Simulation summary

PBEsol run on ZrPdPtSiGe (space group C222), 1 + 1 superlattice finished: density of states within about 0.4 eV of the Fermi level = 0.563 states/eV per atom
PET-MAD-S 1.6 (machine-learned potential) run on intermetallic Zr3CuAuIn (space group #51), 2 + 2 superlattice finished: volume = 19.6 Å³/atom
r2SCAN-L run on intermetallic Cr4Ga (space group #87) finished: formation energy = 0.04 eV/atom
TM run on PbTiS3 (lead titanium sulfide) (space group #221) finished: theoretical band gap = 0.00 eV
SevenNet-l3i5 (machine-learned potential) run on TaNbV4 (space group F-43m) finished: bulk modulus = 199 GPa
r2SCAN run on As2In2SSeZn2 (space group #6), 2 + 2 superlattice finished: formation energy = -0.57 eV/atom
MACE-MPA-0 (machine-learned potential) run on TaPt3 (space group P-6m2) finished: elastic constant C44 = 32.10 GPa, highest zone-centre vibration of the computed cell = 183.0 cm⁻¹, Poisson's ratio (Hill average) = 0.401, longitudinal speed of sound in a polycrystal = 3.845 km/s, transverse speed of sound in a polycrystal = 1.563 km/s, elastic Debye temperature = 208.3 K
vdW-DF-C09 run on HfZrTiN (hafnium zirconium titanium nitride) (space group #8), 1 + 1 superlattice finished: density of states within about 0.4 eV of the Fermi level = 0.745 states/eV per atom
r2SCAN run on chalcopyrite CuGaTe2 (space group I-42d) finished: volume = 27.3 Å³/atom
r2SCAN+rVV10 run on ordered Sn0.5Ge0.5S (space group #26), 1 + 1 superlattice finished: mean distance from Ge to its 3 nearest neighbours = 2.437 Å
HSE12s run on germanium(IV) sulfide (space group #14) finished: theoretical band gap = 3.75 eV; vs experiment: GeS2 (amorphous): optical gap 3.2 eV (298 K, approximate)
MACE-MPA-0 (machine-learned potential) run on MnCo2 (space group Fd-3m) finished: shear modulus (Hill average) = 72.08 GPa, Young's modulus (Hill average) = 188.2 GPa, elastic constant C11 = 249.4 GPa, elastic constant C12 = 117.7 GPa, elastic constant C44 = 76.56 GPa, highest zone-centre vibration of the computed cell = 321.1 cm⁻¹
PET-MAD-S 1.6 (machine-learned potential) run on HfN4RuTiZr (space group #6), 2 + 2 superlattice finished: shear modulus (Hill average) = 130.9 GPa, Young's modulus (Hill average) = 334.6 GPa, Poisson's ratio (Hill average) = 0.278, longitudinal speed of sound in a polycrystal = 6.792 km/s, transverse speed of sound in a polycrystal = 3.769 km/s, elastic Debye temperature = 567.4 K
MACE-MPA-0 (machine-learned potential) run on intermetallic CrFeCoRu (space group #119), 1 + 1 superlattice finished: shear modulus (Hill average) = 111.7 GPa, Young's modulus (Hill average) = 283.5 GPa, elastic constant C11 = 301.3 GPa, elastic constant C12 = 188.6 GPa, elastic constant C13 = 144.2 GPa, elastic constant C33 = 286.9 GPa
TASK run on GeMo2NbSiZr (space group #6), 1 + 1 superlattice finished: density of states within about 0.4 eV of the Fermi level = 0.539 states/eV per atom
PET-OMAD-S (machine-learned potential) run on Cu3Ir (space group P63/mmc) finished: bulk modulus = 213 GPa
HSE06 run on ordered LuSb0.5As0.5 (space group #166) finished: formation energy = -1.44 eV/atom
r2SCAN run on BaSrCaMg (space group P4mm), 1 + 1 superlattice finished: formation energy = -0.01 eV/atom
PET-OMat-S (machine-learned potential) run on Al2GaInP2Sb2 (space group #1) finished: formation energy = -0.27 eV/atom
PBEsol run on CsRb2Au3As2 (space group R-3m) finished: mean electron effective mass = 0.27 m_e
r2SCAN run on intermetallic Ti2Pb (space group #63) finished: lattice constant a = 3.646 Å, lattice constant b = 13.91 Å, lattice constant c = 4.519 Å, density = 8.781 g/cm³, mean distance to the nearest neighbour = 2.894 Å, mean distance from Pb to its 10 nearest neighbours = 2.955 Å
HSE12 run on CaCdP (calcium cadmium phosphide) (space group #12) finished: theoretical band gap = 1.65 eV
r2SCAN-L run on intermetallic ZrTl3Cd3 (space group #166), 1 + 1 superlattice finished: density of states within about 0.4 eV of the Fermi level = 0.366 states/eV per atom
HSE06 run on intermetallic BaSr2Mg (space group #99) finished: bulk modulus = 13 GPa